Simulation summary

formula; system; method; remark; log10 of the rate of crossing the barrier in s⁻¹ (from the gas at 1 Torr, per free site, 25 °C); log10 of the rate of crossing the barrier in s⁻¹ (from the gas at 1 Torr, per free site, 250 °C); log10 of the rate of crossing the barrier in s⁻¹ (from the gas at 1 Torr, per free site, 600 °C); log10 of the rate constant of crossing the barrier in s⁻¹ (from the adsorbed state, 25 °C); log10 of the rate constant of crossing the barrier in s⁻¹ (from the adsorbed state, 250 °C); log10 of the rate constant of crossing the barrier in s⁻¹ (from the adsorbed state, 600 °C)
Si(111) surface with each topmost Si atom bonded to one F atom; etch step (*Si)3SiF + MeOH(g) → (*Si)3Si(OCH3) + HF(g) (MeOH replacing F), cell area 1.15 nm²; transition-state theory on rev-vdW-DF2//r2SCAN+rVV10; r2SCAN+rVV10 missed its lab check on barriers; -6.2; -3.1; -1.3; 0.9; 5.8; 8.4